Computed values

[PBEsol ΔSCF on HSE06 geometries] a-HfO₂ on a-In₃GaZn₂O₈, O atom (bonded to 1 H at 0.97 Å and 2 Hf at 2.18 to 2.25 Å; bonded to the added H; 1.2 Å into the amorphous HfO2 from the interface) at an O vacancy with added H (charge +3; 0.3 Å into the amorphous HfO2 from the interface) in a stack (remark: atoms' shifts narrowly missed their lab check; one small model of the interface; includes a wider rearrangement of the stack; atoms move off their sites; the passivant doesn't stay bonded at the defect): O 1s chemical shift from the average binding energy in the bulk-like region of the amorphous HfO₂ in the absence of the defect = 1.59 eV, initial-state O 1s CLS vs. the mean line of the defect-free a-HfO₂ interior = 1.04 eV, screening contribution to the O 1s binding-energy shift with respect to the average inside the a-HfO₂ without the defect = 0.55 eV
[HSE06 ΔSCF on r²SCAN geometries] amorphous In-Ga-O with In:Ga = 1:2, O atom (of a hydroxyl; neighbours Ga at 1.94 Å (which has 4 O), Ga at 2.04 Å (6 O), In at 2.46 Å (3 O); H at 0.982 Å; 0.98 Å from the defect) at interstitial H (charge -1; as a hydroxyl; nearest metals Ga at 2.5 Å, Ga at 2.6 Å, In at 2.9 Å, In at 3.1 Å and Ga at 3.3 Å) (remark: a learned potential made the glass; it may ionize in a larger cell; metals trap two of the electrons, and in HSE06 such forms are almost never as stable as charge +1; without the cell's charged background, about 0.2 eV higher per unit of positive charge): O 1s binding energy relative to the average for oxygen in the defect-free film = 1.48 eV
[HSE06 ΔSCF on r²SCAN geometries] amorphous Ga-Zn-O with Ga:Zn = 1:5, O atom (neighbours Zn at 1.97 Å (which has 3 O), Zn at 1.98 Å (4 O), Zn at 1.98 Å (3 O), Zn at 1.98 Å (4 O); 2.65 Å from the defect) at an O vacancy (charge 0; the missing O was bonded to 4 Zn; nearest metals Zn at 1.5 Å, Zn at 1.8 Å, Zn at 1.9 Å, Zn at 2.5 Å and Zn at 3.3 Å) (remark: not checked against measurements; a learned potential made the glass): O 1s binding energy relative to the average for oxygen in the defect-free film = -0.17 eV
[r²SCAN ΔSCF] amorphous In-Ga-Zn-O (In:Ga:Zn = 1:2:1), O atom (neighbours Ga at 1.86 Å (which has 5 O), Ga at 1.87 Å (4 O), Zn at 1.92 Å (4 O); 3.73 Å from the defect) at interstitial H (charge -1; as H on metal; nearest metals Zn at 1.6 Å, Ga at 1.9 Å, Ga at 3.0 Å, Ga at 3.1 Å and Ga at 3.2 Å) (remark: not checked against measurements; a learned potential made the glass; usually not the lowest form at this charge; without the cell's charged background, about 0.2 eV higher per unit of positive charge): O 1s binding energy relative to the average for oxygen in the defect-free film = -0.49 eV
[PBEsol ΔSCF on r²SCAN geometries] amorphous Al2O3 between W(110) electrodes with 6.2 more O per nm², O atom (bonded to 2 Al at 1.77 to 1.87 Å and 1 W at 2.53 Å; bonded to the added W; 4.6 Å into the amorphous Al2O3 from the electrode's outer plane) at W on Al's site (2.4 Å into the amorphous Al2O3 from the electrode's outer plane) in a stack (remark: atoms' shifts narrowly missed their lab check; one small model of the interface; the stack has a lower, rebuilt form; includes a wider rearrangement of the stack): O 1s binding energy shift with respect to the same atom without the defect = -2.00 eV, initial-state term of ΔE_B(O 1s) relative to the same atom in the defect-free model = -1.59 eV, core-hole screening contribution to the O 1s shift with respect to the same atom in the absence of the defect = -0.41 eV
[PBEsol ΔSCF on r²SCAN geometries] HfZrO4 [Pc], Mg on Hf's site next to W on Hf's site, polar orthorhombic phase, Hf and Zr in alternate (001) planes, charge 0, atom: O with 1 W at 1.79 Å, 1 Zr at 2.33 Å and 1 Mg at 2.44 Å, 1.8 Å from the defect (remark: such values missed their lab check): O 1s XPS chemical shift vs. the equivalent site in the defect-free crystal = 0.88 eV, O 1s core-level shift with respect to the site-averaged pristine bulk value = 0.65 eV
[r²SCAN ΔSCF on HSE06 geometries] amorphous Al2O3 on β-Ga2O3(-201), O atom (bonded to 2 Al at 1.82 to 1.90 Å and 2 Ga at 2.17 to 2.20 Å; 5.0 Å from the defect's centre; 1.2 Å into the amorphous Al2O3 from the interface) at interstitial H (charge +1; 0.5 Å into the amorphous Al2O3 from the interface) in a stack (remark: atoms' shifts narrowly missed their lab check; one small model of the interface; the glass has partly ordered; includes this model's interface dipole): total O 1s core-level shift referenced to the mean line of defect-free β-Ga₂O₃ = 0.55 eV
[r²SCAN ΔSCF] amorphous Ga-Zn-O with Ga:Zn = 2:1, O atom (neighbours Ga at 1.85 Å (which has 3 O), Ga at 1.92 Å (5 O), Ga at 1.99 Å (5 O); 3.5 Å from the defect) at an O vacancy holding one H (charge -1; as H on metal; the missing O was bonded to 2 Ga and 2 Zn; nearest metals Ga at 1.8 Å, Zn at 2.1 Å, Zn at 2.1 Å, Ga at 2.4 Å and Ga at 3.3 Å) (remark: not checked against measurements; a learned potential made the glass; metals trap two of the electrons; includes a lasting rearrangement of the glass; without the cell's charged background, about 0.2 eV higher per unit of positive charge): O 1s binding energy relative to the average for oxygen in the defect-free film = -0.80 eV
[PBEsol ΔSCF on r²SCAN+rVV10 geometries] bare (001) surface of monoclinic ZrO₂, O atom (in C2H5O; bonded to C, and to Zr of the surface; accepting an H bond from O) of reacted EtOH (split into C2H5O (on Zr) and H (on O)), θ = 0.93 nm⁻² (remark: not checked against measurements; the surface is metastable, as it has a lower form; other products may be lower): O 1s core-level shift relative to O bonded to H and C in gaseous EtOH = -2.12 eV
[r²SCAN ΔSCF on HSE06 geometries] a-Hf₀.₅Zr₀.₅O₂ on a-SiO₂, O atom (bonded to 3 Zr at 2.06 to 2.13 Å; 3.1 Å from the defect's centre; 5.5 Å into the amorphous Hf0.5Zr0.5O2 from the interface) at interstitial H (charge -2; spin moment 1 μB; 4.5 Å into the amorphous Hf0.5Zr0.5O2 from the interface) in a stack (remark: atoms' shifts narrowly missed their lab check; one small model of the interface; the mean of any spin-split line; includes a wider rearrangement of the stack): O 1s binding energy shift with respect to the same atom without the defect = -0.10 eV
[r²SCAN ΔSCF on HSE06+D3(BJ) geometries] a-HfO₂-coated WS₂ monolayer, O atom (bonded to 3 Hf at 2.02 to 2.13 Å; 1.8 Å from the defect's centre; 3.3 Å into the amorphous HfO2 from the interface) at an O vacancy (charge +2; 4.2 Å into the amorphous HfO2 from the interface) in a stack (remark: atoms' shifts narrowly missed their lab check; one small model of the interface): O 1s binding energy shift with respect to the same atom without the defect = 1.11 eV
[HSE06 ΔSCF on r²SCAN geometries] amorphous Ga-Zn-O with Ga:Zn = 5:1, O atom (neighbours Ga at 1.81 Å (which has 4 O), Ga at 1.82 Å (4 O), Zn at 2.07 Å (4 O); 3.41 Å from the defect) at an O vacancy (charge 0; the missing O was bonded to 2 Ga and 1 Zn; nearest metals Ga at 1.2 Å, Ga at 1.6 Å, Zn at 2.5 Å, Ga at 3.1 Å and Ga at 3.3 Å) (remark: not checked against measurements; a learned potential made the glass): O 1s binding energy relative to the average for oxygen in the defect-free film = -0.38 eV
[HSE06 ΔSCF] ZrO2/SiO2 on Si(001), O atom (bonded to 2 Si at 1.67 to 1.68 Å with an angle of 168°; 1.7 Å from the defect's centre; 2.5 Å into the amorphous SiO2 from the Si/SiO2 interface at the channel's upper face) at interstitial H (charge +1; 1.0 Å into the amorphous SiO2 from the Si/SiO2 interface at the channel's upper face) in a stack (remark: atoms' shifts narrowly missed their lab check; one small model of the interface): O 1s binding energy shift with respect to the same atom without the defect = 0.85 eV
[HSE06 ΔSCF on r²SCAN geometries] a-In₂O₃, O atom (of a hydroxyl; neighbours In at 2.35 Å (which has 7 O), In at 2.43 Å (5 O), In at 2.46 Å (5 O); H at 0.969 Å; 0.97 Å from the defect) at interstitial H (charge -1; as a hydroxyl; nearest metals In at 2.6 Å, In at 2.7 Å, In at 2.8 Å, In at 2.8 Å and In at 2.9 Å) (remark: a learned potential made the glass; metals trap two of the electrons, and in HSE06 such forms are almost never as stable as charge +1; includes a lasting rearrangement of the glass; without the cell's charged background, about 0.2 eV higher per unit of positive charge): O 1s binding energy relative to the average for oxygen in the defect-free film = 1.00 eV
[r²SCAN ΔSCF] rutile TiO₂, Ti-site Ni, charge 0, atom: O with 1 Ni at 1.89 Å and 2 Ti at 1.93 to 2.00 Å, 1.9 Å from the defect (remark: such values missed their lab check; metastable, as the same atoms form a lower defect; the ground state's spin is unsure): O 1s XPS chemical shift relative to the defect-free host = 0.04 eV, initial-state contribution to the O 1s core-level shift relative to the perfect crystal = 0.37 eV, final-state contribution to the O 1s core-level shift relative to the perfect crystal = -0.33 eV
[r²SCAN ΔSCF] HfO₂ (amorphous) between the (111) faces of two platinum electrodes, O atom (bonded to 1 H at 0.99 Å and 3 Hf at 2.23 to 2.66 Å; bonded to the added H; 2.8 Å into the amorphous HfO2 from the electrode's outer plane) at H on O's site (1.9 Å into the amorphous HfO2 from the electrode's outer plane) in a stack (remark: atoms' shifts narrowly missed their lab check; one small model of the interface; the stack has a lower, rebuilt form; includes a wider rearrangement of the stack; atoms move off their sites): O 1s binding energy shift with respect to the same atom without the defect = 1.27 eV
[HSE06 ΔSCF on r²SCAN geometries] amorphous In-Ga oxide (In:Ga = 1:1), O atom (neighbours Ga at 1.82 Å (which has 4 O), Ga at 2.00 Å (4 O), In at 2.16 Å (6 O), In at 2.31 Å (6 O); 2.33 Å from the defect) at an O vacancy holding one H (charge +1; as H on metal; the missing O was bonded to 1 In and 2 Ga; nearest metals Ga at 1.9 Å, In at 2.2 Å, Ga at 2.4 Å, Ga at 2.9 Å and Ga at 3.5 Å) (remark: not checked against measurements; a learned potential made the glass; without the cell's charged background, about 0.2 eV higher per unit of positive charge): O 1s binding energy relative to the average for oxygen in the defect-free film = 0.74 eV
[r²SCAN ΔSCF on r²SCAN+rVV10 geometries] hydroxylated monoclinic HfO2(-111), with 2.3 terminal OH and 2.3 bridging OH per nm², O atom (bonded to S, and to Hf of the surface; one of 2 alike) of intact adsorbed MeSO3H, coverage 0.76 per nm² (remark: not checked against measurements; at best metastable, as a reacted form is lower): shift in oxygen 1s binding energy from that of oxygen bonded to sulfur in methanesulfonic acid vapor = 0.01 eV
[HSE06 ΔSCF] a-Al₂O₃ on a-SiO₂, O atom (bonded to 3 Al at 1.78 to 1.94 Å; 3.5 Å from the defect's centre; 3.7 Å into the amorphous Al2O3 from the other interface) at an O vacancy (charge 0; 4.4 Å into the amorphous Al2O3 from the interface) in a stack (remark: atoms' shifts narrowly missed their lab check; one small model of the interface; includes a wider rearrangement of the stack; atoms move off their sites): O 1s binding energy shift with respect to the same atom without the defect = 0.16 eV
[HSE06 ΔSCF on r²SCAN+rVV10 geometries] adsorbate-free (100) surface of Si₀.₅Ge₀.₅ with p(2×2)-ordered tilted dimers, O atom (bonded to Mo, and to Si of the surface) of intact adsorbed MoO2Cl2, θ = 0.82 nm⁻² (remark: not checked against measurements; one random arrangement of the alloy; at best metastable, as a reacted form is lower; less sure, as electrons probably drifted into a level that the hole pulls down): O 1s binding energy shift relative to O bonded to Mo in gas-phase MoO₂Cl₂ = -2.43 eV
[HSE06 ΔSCF on r²SCAN geometries] amorphous In-Ga-Zn-O (In:Ga:Zn = 10:1:1), O atom (of those within 4 Å) whose 1s level changes most at an O vacancy (charge +2) (remark: not checked against measurements; a learned potential made the glass; without the cell's charged background, about 0.2 eV higher per unit of positive charge; some sites aren't minima in HSE06; some sites include a lasting rearrangement of the glass): mean O 1s core-level binding-energy shift over the 10 sites bonded to 4 In (relative to the O mean in the defect-free film) = 0.30 eV
[PBEsol ΔSCF on HSE06 geometries] a-Al₂O₃ on a-InGaZnO₄, O atom (bonded to 3 Al at 1.78 to 1.84 Å; 2.4 Å from the defect's centre; 5.3 Å into the amorphous Al2O3 from the other interface) at an O vacancy (charge 0; 5.1 Å into the amorphous Al2O3 from the interface) in a stack (remark: atoms' shifts narrowly missed their lab check; one small model of the interface): O 1s binding energy shift with respect to the same atom without the defect = 0.01 eV, initial-state term of ΔE_B(O 1s) relative to the same atom in the defect-free model = 0.39 eV, core-hole screening contribution to the O 1s shift with respect to the same atom in the absence of the defect = -0.38 eV
[HSE06 ΔSCF on r²SCAN geometries] InGaZnO₄ (amorphous, low density, 4.75 g/cm³), O atom (of those within 4 Å) whose 1s level changes most at an O vacancy (charge +2) (remark: not checked against measurements; a learned potential made the glass; without the cell's charged background, about 0.2 eV higher per unit of positive charge; some sites aren't minima in HSE06; some sites include a lasting rearrangement of the glass): O 1s core-level shift (CLS) from the mean O 1s binding energy of the defect-free film, averaged over the 6 sites with 1 In and 2 Ga nearest neighbours = 0.78 eV
[RPBE ΔSCF on r²SCAN+rVV10 geometries] Ir(111), with a quarter layer of O in fcc hollows (2×2), O atom (bonded to N) of intact adsorbed Co(CO)3(NO), coverage 0.98 per nm² (remark: not checked against measurements; partly dissociated, with a bond stretched by over 18%; at best metastable, as a reacted form is lower): O 1s binding energy shift relative to O bonded to N in gas-phase Co(CO)₃(NO) (work function of the adsorbate-free surface added) = -3.54 eV